{"compound": "gas-phase ligand exchange Rh(EtCp)(chd) + AlCl3 → Rh(chd)Cl + Al(EtCp)Cl2", "system": "chd: 1,3-cyclohexadiene", "method": "transition-state theory with Eckart tunneling on PBE0-D3(BJ)//ωB97X-D3(BJ)", "remark": "not checked against measurements; in ωB97M-V at 300 °C it's limited by the products' separation, so only an upper bound; overstated, as the saddle lies below the reactants", "log₁₀ of the rate coefficient in cm³ molecule⁻¹ s⁻¹ at 100 °C in the high-pressure limit": -26.1, "log₁₀ of the rate coefficient in cm³ molecule⁻¹ s⁻¹ at 200 °C in the high-pressure limit": -22.3, "log₁₀ of the rate coefficient in cm³ molecule⁻¹ s⁻¹ at 300 °C in the high-pressure limit": -19.8, "log₁₀ of the rate coefficient in cm³ molecule⁻¹ s⁻¹ at 400 °C in the high-pressure limit": -18.1}
{"compound": "the gas-phase ligand exchange SiH2I2 + Si(CH3)3(N(CH3)2) → SiHI2N(CH3)2 + SiH(CH3)3", "method": "transition-state theory with Eckart tunneling on PW6B95-D3(BJ)//ωB97X-D3(BJ)", "remark": "not checked against measurements", "log₁₀ of the rate coefficient in cm³ molecule⁻¹ s⁻¹ at 100 °C in the high-pressure limit": -28.8, "log₁₀ of the rate coefficient in cm³ molecule⁻¹ s⁻¹ at 200 °C in the high-pressure limit": -26.3, "log₁₀ of the rate coefficient in cm³ molecule⁻¹ s⁻¹ at 300 °C in the high-pressure limit": -24.7, "log₁₀ of the rate coefficient in cm³ molecule⁻¹ s⁻¹ at 400 °C in the high-pressure limit": -23.5}
{"compound": "the gas-phase ligand exchange Rh(acac)(cod) + AlI3 → Rh(cod)I + Al(acac)I2", "system": "acac: acetylacetonate, cod: 1,5-cyclooctadiene", "method": "transition-state theory with Eckart tunneling on PBE0-D3(BJ)//ωB97X-D3(BJ)", "remark": "not checked against measurements; a far lower saddle may exist; overstated, as the saddle lies below the reactants; another path may be far faster", "log₁₀ of the rate coefficient in cm³ molecule⁻¹ s⁻¹ at 100 °C in the high-pressure limit": -10.9, "log₁₀ of the rate coefficient in cm³ molecule⁻¹ s⁻¹ at 200 °C in the high-pressure limit": -12.0, "log₁₀ of the rate coefficient in cm³ molecule⁻¹ s⁻¹ at 300 °C in the high-pressure limit": -12.8, "log₁₀ of the rate coefficient in cm³ molecule⁻¹ s⁻¹ at 400 °C in the high-pressure limit": -13.3}
{"compound": "gas-phase oxidative addition of SiHCl3 to NiCl2 to form NiH(SiCl3)Cl2", "method": "transition-state theory with Eckart tunneling on PBE0-D3(BJ)//ωB97X-D3(BJ)", "remark": "the same calculation in ωB97M-V missed its lab check on rates; in ωB97M-V at 300 °C it's limited by the product's own Gibbs energy, so only an upper bound; a species has a lower, rearranged form; a species has a lower isomer; part of the path wasn't followed, so the barrier may be higher; needs a change of spin, so may be far slower; a far lower saddle may exist; may be far slower at low pressure; a species is a high-lying quintet, not what would really form", "common logarithm of the limiting high-pressure second-order rate constant in cm³/(molecule·s) at 100 °C via the triplet pathway": -55.0, "common logarithm of the limiting high-pressure second-order rate constant in cm³/(molecule·s) at 200 °C via the triplet pathway": -45.9, "common logarithm of the limiting high-pressure second-order rate constant in cm³/(molecule·s) at 300 °C via the triplet pathway": -39.9, "common logarithm of the limiting high-pressure second-order rate constant in cm³/(molecule·s) at 400 °C via the triplet pathway": -35.7}
{"compound": "the gas-phase protolysis Ti(CH3)Cl3 + HI → Ti(CH3)Cl2I + HCl", "method": "transition-state theory with Eckart tunneling on ωB97M-V//ωB97X-D3(BJ)", "remark": "this method missed its lab check on rates", "log₁₀ of the rate coefficient in cm³ molecule⁻¹ s⁻¹ at 100 °C in the high-pressure limit": -22.3, "log₁₀ of the rate coefficient in cm³ molecule⁻¹ s⁻¹ at 200 °C in the high-pressure limit": -20.3, "log₁₀ of the rate coefficient in cm³ molecule⁻¹ s⁻¹ at 300 °C in the high-pressure limit": -19.0, "log₁₀ of the rate coefficient in cm³ molecule⁻¹ s⁻¹ at 400 °C in the high-pressure limit": -18.0}
{"compound": "gas-phase proton-transfer reaction TiBr3I + HI → TiBr2I2 + HBr", "method": "transition-state theory with Eckart tunneling on PBE0-D3(BJ)//ωB97X-D3(BJ)", "remark": "the same calculation in ωB97M-V missed its lab check on rates", "log₁₀ of the rate coefficient in cm³ molecule⁻¹ s⁻¹ at 100 °C in the high-pressure limit": -19.9, "log₁₀ of the rate coefficient in cm³ molecule⁻¹ s⁻¹ at 200 °C in the high-pressure limit": -18.4, "log₁₀ of the rate coefficient in cm³ molecule⁻¹ s⁻¹ at 300 °C in the high-pressure limit": -17.4, "log₁₀ of the rate coefficient in cm³ molecule⁻¹ s⁻¹ at 400 °C in the high-pressure limit": -16.6}
{"compound": "gas-phase proton-transfer reaction WCl5I + HI → WCl4I2 + HCl", "method": "transition-state theory with Eckart tunneling on ωB97M-V//ωB97X-D3(BJ)", "remark": "this method missed its lab check on rates", "log₁₀ of the rate coefficient in cm³ molecule⁻¹ s⁻¹ at 100 °C in the high-pressure limit": -29.5, "log₁₀ of the rate coefficient in cm³ molecule⁻¹ s⁻¹ at 200 °C in the high-pressure limit": -26.1, "log₁₀ of the rate coefficient in cm³ molecule⁻¹ s⁻¹ at 300 °C in the high-pressure limit": -23.8, "log₁₀ of the rate coefficient in cm³ molecule⁻¹ s⁻¹ at 400 °C in the high-pressure limit": -22.2}
{"compound": "metathesis reaction GeH(CH2CH3)3 + Zn(C2H5)2 → Ge(CH2CH3)4 + ZnH(C2H5) in the gas phase", "method": "transition-state theory with Eckart tunneling on r2SCAN-D4//ωB97X-D3(BJ)", "remark": "not checked against measurements", "log₁₀ of the rate coefficient in cm³ molecule⁻¹ s⁻¹ at 100 °C in the high-pressure limit": -33.8, "log₁₀ of the rate coefficient in cm³ molecule⁻¹ s⁻¹ at 200 °C in the high-pressure limit": -30.1, "log₁₀ of the rate coefficient in cm³ molecule⁻¹ s⁻¹ at 300 °C in the high-pressure limit": -27.6, "log₁₀ of the rate coefficient in cm³ molecule⁻¹ s⁻¹ at 400 °C in the high-pressure limit": -25.9}
{"compound": "protolysis reaction Ga(CH3)3(g) + CH3CH(CH3)OH(g) → Ga(CH3CH(CH3)O)(CH3)2(g) + CH4(g)", "method": "transition-state theory with Eckart tunneling on r2SCAN-D4//ωB97X-D3(BJ)", "remark": "the same calculation in ωB97M-V missed its lab check on rates", "log₁₀ of the rate coefficient in cm³ molecule⁻¹ s⁻¹ at 100 °C in the high-pressure limit": -16.8, "log₁₀ of the rate coefficient in cm³ molecule⁻¹ s⁻¹ at 200 °C in the high-pressure limit": -16.5, "log₁₀ of the rate coefficient in cm³ molecule⁻¹ s⁻¹ at 300 °C in the high-pressure limit": -16.2, "log₁₀ of the rate coefficient in cm³ molecule⁻¹ s⁻¹ at 400 °C in the high-pressure limit": -16.0}
{"compound": "the gas-phase protolysis TaCl5 + HBr → TaBrCl4 + HCl", "method": "transition-state theory with Eckart tunneling on r2SCAN-D4//ωB97X-D3(BJ)", "remark": "the same calculation in ωB97M-V missed its lab check on rates", "log₁₀ of the rate coefficient in cm³ molecule⁻¹ s⁻¹ at 100 °C in the high-pressure limit": -14.4, "log₁₀ of the rate coefficient in cm³ molecule⁻¹ s⁻¹ at 200 °C in the high-pressure limit": -14.1, "log₁₀ of the rate coefficient in cm³ molecule⁻¹ s⁻¹ at 300 °C in the high-pressure limit": -13.9, "log₁₀ of the rate coefficient in cm³ molecule⁻¹ s⁻¹ at 400 °C in the high-pressure limit": -13.7}
{"compound": "gas-phase conversion of CoCl2 to Co(SiCl3)Cl via silylation by SiHCl3 with release of HCl", "method": "transition-state theory with Eckart tunneling on PW6B95-D3(BJ)//ωB97X-D3(BJ)", "remark": "not checked against measurements", "log₁₀ of the rate coefficient in cm³ molecule⁻¹ s⁻¹ at 100 °C in the high-pressure limit": -29.6, "log₁₀ of the rate coefficient in cm³ molecule⁻¹ s⁻¹ at 200 °C in the high-pressure limit": -26.1, "log₁₀ of the rate coefficient in cm³ molecule⁻¹ s⁻¹ at 300 °C in the high-pressure limit": -23.8, "log₁₀ of the rate coefficient in cm³ molecule⁻¹ s⁻¹ at 400 °C in the high-pressure limit": -22.1}
{"compound": "Cu(iPr-amd) + NH2 → Cu(CH3CH(CH3)NC(CH2)NCH(CH3)CH3) + NH3 in the gas phase", "system": "iPr-amd: N,N'-diisopropylacetamidinate", "method": "transition-state theory with Eckart tunneling on ωB97M-V//ωB97X-D3(BJ)", "remark": "not checked against measurements; overstated, as the saddle lies below the reactants; the pair may be trapped as a complex", "log₁₀ of the rate coefficient in cm³ molecule⁻¹ s⁻¹ at 100 °C in the high-pressure limit": -14.9, "log₁₀ of the rate coefficient in cm³ molecule⁻¹ s⁻¹ at 200 °C in the high-pressure limit": -14.9, "log₁₀ of the rate coefficient in cm³ molecule⁻¹ s⁻¹ at 300 °C in the high-pressure limit": -14.8, "log₁₀ of the rate coefficient in cm³ molecule⁻¹ s⁻¹ at 400 °C in the high-pressure limit": -14.7}
{"compound": "gas-phase oxidative addition of PH3 to PtCl2(CO)2 to form PtH(PH2)Cl2(CO)2", "method": "transition-state theory with Eckart tunneling on PBE0-D3(BJ)//ωB97X-D3(BJ)", "remark": "the same calculation in ωB97M-V missed its lab check on rates; may be far slower at low pressure", "log₁₀ of the rate coefficient in cm³ molecule⁻¹ s⁻¹ at 100 °C in the high-pressure limit": -31.9, "log₁₀ of the rate coefficient in cm³ molecule⁻¹ s⁻¹ at 200 °C in the high-pressure limit": -27.9, "log₁₀ of the rate coefficient in cm³ molecule⁻¹ s⁻¹ at 300 °C in the high-pressure limit": -25.3, "log₁₀ of the rate coefficient in cm³ molecule⁻¹ s⁻¹ at 400 °C in the high-pressure limit": -23.5}
{"compound": "gas-phase activation of GeH4 by Rh(Me-amd)(CO)2 to give the oxidative addition product RhH(Me-amd)(GeH3)(CO)2", "system": "Me-amd: N,N'-dimethylacetamidinate", "method": "transition-state theory with Eckart tunneling on ωB97M-V//ωB97X-D3(BJ)", "remark": "this method missed its lab check on rates; may be far slower at low pressure", "log₁₀ of the rate coefficient in cm³ molecule⁻¹ s⁻¹ at 100 °C in the high-pressure limit": -19.6, "log₁₀ of the rate coefficient in cm³ molecule⁻¹ s⁻¹ at 200 °C in the high-pressure limit": -18.3, "log₁₀ of the rate coefficient in cm³ molecule⁻¹ s⁻¹ at 300 °C in the high-pressure limit": -17.5, "log₁₀ of the rate coefficient in cm³ molecule⁻¹ s⁻¹ at 400 °C in the high-pressure limit": -16.9}
{"compound": "gas-phase oxidative addition Rh(hfac)(CO) + N2H4 → Rh(hfac)(NH2)2(CO)", "system": "hfac: hexafluoroacetylacetonate", "method": "transition-state theory with Eckart tunneling on r2SCAN-D4//ωB97X-D3(BJ)", "remark": "the same calculation in ωB97M-V missed its lab check on rates; spin-contaminated; may be far slower at low pressure; the pair may be trapped as a complex", "log₁₀ of the rate coefficient in cm³ molecule⁻¹ s⁻¹ at 100 °C in the high-pressure limit": -11.2, "log₁₀ of the rate coefficient in cm³ molecule⁻¹ s⁻¹ at 200 °C in the high-pressure limit": -11.9, "log₁₀ of the rate coefficient in cm³ molecule⁻¹ s⁻¹ at 300 °C in the high-pressure limit": -12.3, "log₁₀ of the rate coefficient in cm³ molecule⁻¹ s⁻¹ at 400 °C in the high-pressure limit": -12.6}
{"compound": "the gas-phase oxidative addition Ni(PF3)3 + CH3CH2I → Ni(C2H5)I(PF3)3", "method": "transition-state theory with Eckart tunneling on r2SCAN-D4//ωB97X-D3(BJ)", "remark": "the same calculation in ωB97M-V missed its lab check on rates; may be far slower at low pressure; backside and radical paths weren't searched", "log₁₀ of the rate coefficient in cm³ molecule⁻¹ s⁻¹ at 100 °C in the high-pressure limit": -19.4, "log₁₀ of the rate coefficient in cm³ molecule⁻¹ s⁻¹ at 200 °C in the high-pressure limit": -18.6, "log₁₀ of the rate coefficient in cm³ molecule⁻¹ s⁻¹ at 300 °C in the high-pressure limit": -18.1, "log₁₀ of the rate coefficient in cm³ molecule⁻¹ s⁻¹ at 400 °C in the high-pressure limit": -17.7}